DFT results

When Na₄Cd₄P₂BiSb (Pm) is calculated with PBEsol0 (remark: doubtful: it includes the strain energy of another functional's geometry), the alloy formation enthalpy from the R3m parent compounds Na₂Cd₂PSb and Na₂Cd₂PBi is 3.193 meV atom⁻¹.